Simulation summary

Calculations on a neutral Ge antisite on the Ti site (next to 3 Ge, 3 Si and 2 Ti) in ordered Ti5Ge1.5Si1.5 in Amm2 (32-atom simulation cell, with respect to the elemental phases) with DFT (PBEsol) yield a defect formation enthalpy ΔH_f of 2.00 eV.

With HSE06 hybrid DFT, we obtain for a neutral Se antisite on the S site (site 1 of 9) in a sheet of W2Mo3S9Se (30-atom simulation cell, with respect to the elemental phases) a defect formation enthalpy ΔH_f of 0.33 eV.

With r2SCAN meta-GGA, we obtain for a neutral Ti antisite on the Ge site in TiGeO4 in Cmmm (24-atom simulation cell, with respect to the elemental phases) a defect formation enthalpy ΔH_f of -4.30 eV.

With r2SCAN+rVV10, we obtain for a neutral missing Sc atom (site 1 of 4) in Sc4InAlN6 in Pm (24-atom simulation cell, with respect to the elemental phases) (remark: doubtful: it includes the strain energy of another functional's geometry) a defect formation enthalpy ΔH_f of 9.88 eV.

With AM05, we obtain for a neutral missing Ge atom (site 1 of 3) in YNi6Ge6 in P-31m (39-atom simulation cell, with respect to the elemental phases) (remark: doubtful: it includes the strain energy of another functional's geometry) a defect formation enthalpy ΔH_f of 1.87 eV.

Calculations on a neutral Cu interstitial in VB2F8 in C2/m (33-atom simulation cell, with respect to the elemental phases) with r2SCAN+D3(BJ) yield a defect formation enthalpy ΔH_f of 3.76 eV.

Calculations on a neutral Cd antisite on the Te site (next to 1 Cd and 3 Mg) in Mg2Cd3Se3Te2 in Cm (30-atom simulation cell, with respect to the elemental phases) with DFT-LDA (remark: doubtful: it includes the strain energy of another functional's geometry) yield a defect formation enthalpy ΔH_f of 3.63 eV.

With rev-vdW-DF2, we obtain for a neutral missing W atom (next to 3 S and 3 Se) in TaW3S3Se5 in P3m1 (36-atom simulation cell, with respect to the elemental phases) a defect formation enthalpy ΔH_f of 5.02 eV.